RbNaSm₂O₄ (P6₃/mmc, hexagonal); DFT (r2SCAN); volume per atom 16.4 Å³ per atom
K₂TaNbO₆(210) (P4mm, tetragonal); DFT (r2SCAN); surface energy per unit area 1.15 J m-2
changchengite (BiIrS), elements: metals; DFT (r2SCAN); minimum swap energy ΔE_swap over pairs of unlike atoms 4.27 eV
ScIn₂W₄N₆ (R3̄m, rhombohedral); r²SCAN+rVV10; computed Eg 0.00 eV
Cu16Mg8RuSi7Se24S8 (Cm); r²SCANh; computed band gap with SOC 1.30 eV; density 4.51 g cm⁻³; signed distance to the hull of all other phases (positive above) 31 meV/atom
ordered Hf₀.₇₅Zr₀.₂₅O₂ (P1̄, triclinic), V_O; the study of a defect (r²SCAN, against HSE06's band edges); energy of formation of the defect with the Fermi energy at the gap centre, in the growth limit that favours it -0.69 eV
CsLiNi₁₂Sb₂O₁₈ (P1, triclinic); r²SCAN+U; shear modulus 38 GPa; modulus of elasticity in tension 101 GPa
RuOF2 (Cmmm); DFT (r2SCAN); average surface energy of the equilibrium crystal shape 0.66 J m-2; largest {hkl} Wulff area fraction 38 %; equilibrium morphology flatness 1.19
CsNi₂₅Sn₅Te₁₀ (P4/mmm, tetragonal); r²SCAN+rVV10 (remark: the magnetic order is undecided); magnetization M 0.06 μB/atom
ordered In₀.₇₅Ga₀.₂₅N (P6₃mc, hexagonal); the study of doping limits (r²SCAN+rVV10, against HSE06's band edges); EC − EF at the n-type doping limit -2.47 eV; p-type pinning energy relative to the VBM 0.23 eV
(H₃O)LiSO₄ (Pna2₁, orthorhombic); DFT (r2SCAN); bulk modulus K 35 GPa
ScZr₃C₄ (R3̄m, rhombohedral); DFT (r2SCAN); shear modulus 143 GPa; modulus of elasticity in tension 348 GPa
LiMg3Ti7PO16 (P1); r²SCAN+U; density 3.84 g cm⁻³; signed distance to the hull of all other phases (positive above) 139 meV/atom
Tl₂Se (P3̄m1, trigonal); r²SCAN+rVV10; density 8.58 g cm⁻³; atomization energy per atom 2.88 eV/atom; electronic density of states at the Fermi level N(EF) 0.036 per eV per atom [expt.: Tl2Se (phase not stated): cohesive energy 2.37 eV per atom (heats of formation); Tl2Se (tetragonal, P4/n): density 9.05 g/cm³]
Pt2Hf7N6 (R-3m), (11-20) surface, slab: large; DFT (r2SCAN); F adsorption energy (r2SCAN) -3.42 eV
CsLa2Ir2Si7 (Cmcm); DFT (PBEsol); surface energy for the energetically favored orientation and termination 0.03 J m-2; WF of the most easily formed facet in its most stable termination 1.28 eV